First-principles data

formula; space group; system; method; remark; result
the transition state of the gas-phase addition WOCl4 + HF → W(OH)Cl4F; -; singlet path; ωB97X-D3(BJ); -; "r(H–F) for the bond being broken 1.22 Å; Mayer bond order (MBO) of the H–F bond being broken 0.40; distance between the W and F atoms of the bond being made 2.15 Å; Mayer bond order of the forming W-F bond 0.49; distance between the H and O atoms of the bond being made 1.18 Å; Mayer bond order of the forming H-O bond 0.51"
Si₄O₅N₂ in non-crystalline form; -; reaction Si-N + HBr → Si-Br + H-N of one molecule with one Si-N bond, at one 1.75 Å bond picked for a low product, with the attacked Si bonded to 2 O and 2 N, and the leaving N to 3 Si at angles of 88° and 137° to the bond, in the product; r2SCAN+rVV10; a learned potential made the glass; "r(Si_attacked–N_leaving) 3.16 Å; internuclear distance r between the attacked silicon and the bromine of the attacking molecule 2.21 Å; distance between the Br of the molecule and the transferred H 5.34 Å; d(N_leaving–H_transferred) 1.02 Å"
wurtzite gallium nitride; P6₃mc; Ni_Ga, q = -1, 2 unpaired spins; DFT (PBEsol); "from a small supercell, whose images affect the defect strongly; sensitive to a small gap between the defect's levels"; "spring constant for stretching between nickel and the closest nitrogen atom 4.7 eV/Å²; k_stretch(Ni–N) for the 2nd–3rd closest N atoms to Ni 5.4 eV/Å²; Ni–N stretching force constant for the 4th nearest N atom 5.2 eV/Å²"
pristine Mo(110) slab; -; band of the antisymmetric C-H stretch of CH3 bonded to N (2 modes per cell) at the reacting site before the step NMe2* → NMe* + CH3* (earlier: NMe2 is adsorbed alone), supercell cross-section 1.1 nm²; DFT (PBEsol); such values missed their lab check in r2SCAN+rVV10; mean harmonic wavenumber weighted by IR intensity 2964 cm-1
monoclinic hafnium oxide; P2₁/c; Lu_Hf–Sn_Hf pair, charge +1, spin 1, about C1 symmetry, nucleus: O with 2 Hf at 2.12 to 2.21 Å and 1 Lu at 2.23 Å, with the most spin; r2SCAN on HSE06 geometries; in a test radical the isotropic part was over 25% off the all-electron value; "isotropic hyperfine parameter a for ¹⁷O -38.0 MHz; anisotropic ¹⁷O hyperfine coupling constant b (A∥ = a + 2b) -48.3 MHz"
SiBr₂ on a ScSi(010) surface terminated by both Sc and Si atoms (indexed with c < a < b); -; -; rev-vdW-DF2; -; "ΔZPE of adsorption 0.01 eV; total net Bader charge summed over the adsorbate atoms -1.46 e; adsorption-induced work function change at a coverage of one adsorbate per 1.16 nm² 0.97 eV; maximum harmonic vibrational wavenumber of the adsorbate 243 cm-1"
α-cristobalite SiO2(101) with 4.9 F per nm²; -; "C atom (bonded to 2 H, N and C; C-N 1.49 Å, C-C 1.52 Å) of intact adsorbed Hf(NEtMe)4, coverage 0.61 per nm²"; r2SCAN on r2SCAN+rVV10 geometries; -; "ground-state Bader charge of C 0.27 e; C Bader charge (core-hole state, incl. hole charge) -0.77 e; Bader electron gain ΔN of the adsorbate in response to core ionization (overestimates the transferred charge) 0.10"
non-crystalline Ga-Zn oxide of metal composition Ga:Zn = 2:1; -; "Ga atom (bonded to 4 O; 3.08 Å from the defect) at interstitial H (charge -1; as H on metal; nearest metals Ga at 1.7 Å, Zn at 1.8 Å, Ga at 2.2 Å, Zn at 3.0 Å and Ga at 3.1 Å)"; HSE06 on r2SCAN geometries; "such values missed their lab check; a learned potential made the glass; usually not the lowest form at this charge"; nuclear quadrupole coupling constant C_Q of ⁷¹Ga 21.7 MHz
aqueous cleavage of the Ti-N bond of Ti(OH)3-NHTi(OH)3 (a cluster model of the oxidised surface of a nitride of Ti) by HF2⁻ with NH4⁺; -; 3 extra explicit H2O, [preassociated etchant] = 1 M, via initial coordination of the entering group to the metal; LC-ωPBE-D3(BJ)/SMD//B3LYP-D4; "this method missed its lab check; rough, as its top isn't a saddle; the metal has fewer neighbors than in many solids, so may react far more easily than its film; the metal may hold too few waters; ωB97M-V's barriers on metals are below measured ones; forms with a further bridge, which can be much lower, were left out"; "ΔG‡ at 25 °C (maximum rise in G from the reactants or any prior minimum) 29.0 kJ mol⁻¹; log10 of the reaction rate per bond in 1/s from the Eyring equation at 25 °C with the preassociated etchant complex at 1 M 7.7"
5-coordinated surface site of GaF₃ (011̄2); -; reaction Ga* + CH3CN(g) → Ga(CH3CN)* at a top Ga atom (originally bonded to 5 F), 2.01 nm^2 surface supercell; r2SCAN+rVV10; not checked against measurements; energy change on ligand uptake -1.90 eV
amorphous In-Ga-Zn oxide (In:Ga:Zn = 1:3:6); -; "O atom (bonded to 2 Ga and 1 Zn; 1.95 Å from the defect) at an O vacancy holding two H (charge +2; as one H on metal and a hydroxyl; the missing O was bonded to 2 Ga and 1 Zn; nearest metals Ga at 1.8 Å, Ga at 1.9 Å, Zn at 2.6 Å, Zn at 3.2 Å and Ga at 3.4 Å)"; HSE06 on r2SCAN geometries; "such values missed their lab check; a learned potential made the glass"; NQCC C_Q for ¹⁷O 3.65 MHz
monoclinic zirconia; P2₁/c; F_O–Mg_Zr pair, charge 0, spin 1/2, on the O site with 3 Zr at a mean 2.09 Å, about C1 symmetry, nucleus: O with 3 Zr at 2.03 to 2.18 Å, 2.91 Å from the atom with the most spin; hybrid DFT (HSE06); this charge is never the stable one; local p-channel spin population (PAW-sphere projection) 0.023 electrons
gaseous RuO(OH)2; -; name: dihydroxooxoruthenium; G0W0@ωB97X-D3(BJ)//ωB97X-D3(BJ); "not checked against measurements; a ground state's spin is unsure"; "ionisation energy of occupied level 7, counted from the highest, degenerate levels grouped 13.1 eV; ionisation energy of occupied level 8, counted from the highest, degenerate levels grouped 14.0 eV; ionisation energy of occupied level 9, counted from the highest, degenerate levels grouped 14.3 eV; ionisation energy of occupied level 10, counted from the highest, degenerate levels grouped 14.7 eV; ionisation energy of occupied level 11, counted from the highest, degenerate levels grouped 15.2 eV; ionisation energy of occupied level 12, counted from the highest, degenerate levels grouped 17.2 eV"
(001)-oriented polar orthorhombic Hf₀.₅Zr₀.₅O₂ film (space group Pca2_1) between two short-circuited RuAl(110) electrodes; -; 8 cation planes thick, ordered alloy, CsCl-type RuAl strained to fit the film, abrupt single-domain model, polarization counted from cubic fluorite, with 1/2 O added and 1/2 H added for each outermost cation at its top interface, polarized toward the top interface; LDA on r2SCAN+rVV10 geometries; not checked against measurements; electric field across the film thickness (negative when opposing the polarisation) 1.4 MV/cm
cubic Y2O3; Ia-3; Ca on Y's site, on the Y site with 6 O neighbours at a mean 2.28 Å, net spin 2 μB at charge +1 and 1 μB at charge 0; HISS + one-dimensional multiphonon theory with HSE06 coupling; "the same atoms are lower as another defect; the host also self-traps holes; from an extrapolated curve; such values missed their lab check badly, and real capture can be far faster"; σp (direct multiphonon, 300 K, q = 0) 2.2e-15 cm²
rutile GeO2; P42/mnm; Os on Ge's site, charge 0, spin 1, about D2h symmetry, nucleus: Ge with 6 O at 1.88 to 1.91 Å, 3.44 Å from the atom with the most spin, mean of 4 alike; PBEsol on HSE06 geometries; the isotropic part lacks core polarization; "⁷³Ge isotropic HF parameter a 1.44 MHz; b(⁷³Ge) (hyperfine tensor with A∥ = a + 2b) -0.03 MHz"
clean rutile SnO₂(110); -; ordered monolayer of the phosphonic acid C2H7O3P (R-PO(OH)2 → RPO3H* + H*, R = ethyl, H* on a surface anion), molecular coverage 3.11 nm⁻², 2 per periodic cell; rev-vdW-DF2; "sensitive to the slab's thickness; a proton has passed between the heads, so the equation gives their average form"; "number of adsorbate–surface bonds averaged over the molecules 1.5 per molecule; mean bonding distance between oxygen in the molecule and tin in the surface 2.10 Å"
hydroxylated hexagonal La₂O₃(0001) surface at a coverage of 10.0 OH nm⁻²; -; "surface O atom (bonded to H and 2 La; accepting an H bond from O; level with the adsorbate-free surface's top heavy atom) beside the adsorbed product of the step O-H* + O-AlEt2* → (O)2AlEt* + C2H6 (earlier: AlEt3 monomer binds at O-H and loses Et as C2H6), adsorbed at a surface density of 0.83 × 10¹⁴ per cm²"; r2SCAN ΔSCF on r2SCAN+rVV10 geometries; "its lab check passed, but had no case like this; one of several forms of this termination; the surface is metastable, as it has a lower form; the substrate's O line converged slowly; the product may have lower forms"; initial-state component of the O 1s binding energy shift with respect to the substrate line 0.70 eV
non-crystalline In-Zn oxide of metal composition In:Zn = 1:3; -; O atom (bonded to 1 In and 3 Zn at 2.00 to 2.31 Å), quenched structure 6, no defects; HSE06 on r2SCAN geometries; "such values missed their lab check; a learned potential made the glass"; NQCC C_Q for ¹⁷O -2.92 MHz
HF-induced splitting of Sn(OH)F₂-OSn(OH)₃ (SnO₂ model cluster) at its Sn–O bond under aqueous conditions; -; explicit solvation by 3 further H2O, 1 mol dm⁻³ etchant, mechanism in which the metal first coordinates the new ligand; B3LYP-D4/C-PCM; "this method missed its lab check; the metal has fewer neighbors than in many solids, so may react far more easily than its film; the metal may hold too few waters; ωB97M-V's barriers on metals are below measured ones; forms with a further bridge, which can be much lower, were left out"; free energy difference at 25 °C between the two points that fix the ωB97M-V barrier (upper minus lower) 64.6 kJ mol⁻¹
the aqueous cleavage of the Si-N bond of SiF3-NHSi(CH3)3 (a cluster model of SiCN) by water; -; 3 further explicit waters, in pure water, associative path; ωB97M-V/SMD//B3LYP-D4; "this method missed its lab check; rough, as its top isn't a saddle; ωB97M-V's Si-N barriers are far below those from measured etch rates"; "ΔG‡ at 25 °C (maximum rise in G from the reactants or any prior minimum) 27.8 kJ mol⁻¹; log10(k_Eyring/s⁻¹) per bond at 25 °C in pure water 7.9"
beta-Ga2O3; C2/m; Si on Ga's site next to Ti on Ga's site, charge +1, spin 1/2, on the Ga site with 4 O at a mean 1.84 Å and the Ga site with 6 O at a mean 2.00 Å, about Cs symmetry, nucleus: Ga with 4 O at 1.82 to 1.86 Å, 3.3 Å from the atom with the most spin, mean of 2 alike; PBEsol on HSE06 geometries; "rough, as it's sensitive to the k-mesh; the isotropic part lacks core polarization"; "A_iso(⁶⁹Ga) 20.6 MHz; ⁶⁹Ga anisotropic hyperfine parameter b (A∥ = a + 2b) 0.96 MHz"
short-circuited metal-insulator-metal stack (metal: Mo(110), insulator: wurtzite Al₀.₆₇Sc₀.₃₃N(0001)); -; 8 cation planes thick, ordered alloy with zigzag chains of the rarer cation, bcc Mo strained to fit the film, single domain, with Y in place of all the outermost cations at its top interface, polarized away from the top interface; r2SCAN+rVV10; "not checked against measurements; carriers spilled into the film in r2SCAN+rVV10, so barriers and fields reflect a pinned band edge, not the interface"; normalized out-of-plane polarization P/P_bulk in the middle of the film 108 %
an intermediate of the gas-phase ligand exchange Ru(C2H5)Cp(CO)2 + Al(CH3)3 → Ru(C2H5)(CH3)(CO)2 + Al(CH3)2Cp; -; singlet, with both the old and the new bonds; ωB97X-D3(BJ); -; "d(Al–C) for the bond formed by the reaction 2.06 Å; Mayer bond order of the Al–C bond formed in the reaction 0.97"
diffusion of the pair of substitutional Ta and a vacancy on Al sites along the Σ5 (210)[001] symmetric tilt grain boundary in L12 Al3Sc; -; -; DFT (r2SCAN); not checked against measurements; "migration barrier along [001] 1.12 eV; migration barrier along [12̄0] 1.76 eV; minimum migration barrier over directions, relative to the bulk value -0.44 eV; migration barrier in the easiest direction minus the bulk's, plus the segregation energy -1.76 eV"
gaseous Zn(nPr); -; name: propylzinc; binary-encounter-Bethe (BEB) theory on G0W0 levels//ωB97X-D3(BJ); not checked against measurements; incident electron energy at maximum ionization cross section 74 eV
CHOH/Ru(0001) precovered with dmbd at a density of 1.3 nm⁻²; -; 1.59 nm² cell, dmbd: 2,3-dimethylbutadiene; r2SCAN+rVV10//rev-vdW-DF2; "the same calculation in rev-vdW-DF2 missed its lab check on clean surfaces; an adsorbed state may be short-lived"; E_form (ref. CH₄(g), H₂O(g), H₂(g)) 1.28 eV
saddle point on the gas-phase oxygen-transfer path from MoBr₄ + N₂O to MoOBr₄ + N₂; -; on the S = 0 spin surface; ωB97X-D3(BJ); spin-contaminated; "r(N–O) for the bond being broken 1.48 Å; Mayer bond order (MBO) of the N–O bond being broken 0.70; distance between the Mo and O atoms of the bond being made 1.94 Å; Mayer bond order of the forming Mo-O bond 0.86"
non-crystalline In-Ga oxide of metal composition In:Ga = 1:5; -; "In atom (bonded to 4 O; to 5 O without the defect; 2.22 Å from the defect) at an O vacancy holding one H (charge +1; as H on metal; the missing O was bonded to 1 In and 2 Ga; nearest metals Ga at 1.7 Å, In at 2.2 Å, Ga at 2.8 Å, Ga at 3.0 Å and Ga at 3.3 Å)"; LAK on r2SCAN geometries; "such values missed their lab check, which had only other elements; a learned potential made the glass; includes a lasting rearrangement of the glass"; C_Q(¹¹⁵In) 137 MHz
As-doped CdTe (F-43m, 4.5×10²⁰ cm⁻³, 3.12% of Te sites substituted); -; non-SOC calculation, ordered array of charge-neutral dopants, undoped r2SCAN+rVV10 cell parameters; LAK on r2SCAN geometries; not checked against measurements; number of mobile holes per impurity atom 1
amorphous In-Ga oxide (In:Ga = 1:2); -; "O atom (neighbours Ga at 1.80 Å (which has 4 O), Ga at 1.87 Å (5 O), In at 2.19 Å (6 O); 2.49 Å from the defect) at an O vacancy (charge +2; the missing O was bonded to 2 In and 2 Ga; nearest metals In at 2.1 Å, Ga at 2.4 Å, Ga at 2.5 Å, In at 2.5 Å and Ga at 3.6 Å), 1 eV broadening, energy scale calibrated to ZnO's measured peak"; LAK with a full core hole on r2SCAN geometries; "such values missed their lab check; a learned potential made the glass"; "oxygen K-edge photoabsorption onset (defined by σ reaching 0.25 Mb) 532.05 eV; center of mass of the O K-edge XAS spectrum between 528 and 548 eV 538.75 eV; E_peak (O K-edge XAS, peak 1 of 3) 533.3 eV; O K-edge XAS peak position (peak 2 of 3) 535.0 eV; hν at O K-edge XAS peak 3 of 3 539.9 eV"
a-InGaZnO (In:Ga:Zn = 2:1:3); -; "O atom (bonded to 1 In and 3 Zn; to 4 Zn without the defect; 2.13 Å from the defect) at interstitial H (charge -1; as H on metal; nearest metals Zn at 1.5 Å, Zn at 1.8 Å, Zn at 1.9 Å, Zn at 2.9 Å and Zn at 3.4 Å)"; DFT (r2SCAN); "such values missed their lab check; a learned potential made the glass; usually not the lowest form at this charge; includes a lasting rearrangement of the glass"; "NQCC C_Q for ¹⁷O 2.32 MHz; EFG asymmetry parameter η 0.87"